DFT results

Task: estimate the r2SCAN+rVV10 result for MoO2Cl2 adsorbed on a full inhibitor layer of hexamethyldisilazane (bound by SiMe3(NHSiMe3) + H* → SiC3H9* + SiC3H11N; 2.8 per nm²), less one molecule per cell, on amorphous SiO$_{2}$ surface with an OH density of 4.1 nm⁻² (1.45 nm² periodic slab model) (remark: one patch of a glass that a learned potential made; the slab has a lower form).
Answer: shortest molybdenum–oxygen distance, from the molecule to the surface 3.38 Å, vertical distance of the precursor's Mo above the undisturbed layer's highest heavy atom 0.0 Å and net charge of the adsorbed molecule by Bader charge analysis -0.01 e

Q: What does r2SCAN+rVV10 give for MoO2Br2 adsorbed on a full inhibitor layer of acetylacetone (enol) (bound by Hacac + OH* → C5H7O2* + H2O; 3.6 per nm²), less one molecule per cell, on amorphous Al2O3 with 7.2 OH per nm² (1.11 nm² cell) (remark: one patch of a glass that a learned potential made; the slab has a lower form)?
A: The shortest molybdenum–oxygen distance, from the molecule to the surface is 2.06 Å, the vertical distance of the precursor's Mo above the undisturbed layer's highest heavy atom is -1.9 Å and the net charge of the adsorbed molecule by Bader charge analysis is -0.20 e.

Task: estimate the r2SCAN+rVV10 result for MoF6 adsorbed on amorphous TiO$_{2}$ surface with an OH density of 4.1 nm⁻² (1.46 nm² periodic slab model) (remark: one patch of a glass that a learned potential made).
Answer: shortest molybdenum–oxygen distance, from the molecule to the surface 2.06 Å, shortest fluorine–titanium distance, from the molecule to the surface 2.13 Å, shortest fluorine–hydrogen distance, from the molecule to the surface 2.12 Å, maximum Mo-F bond elongation upon adsorption 9 % and net charge of the adsorbed molecule by Bader charge analysis -0.23 e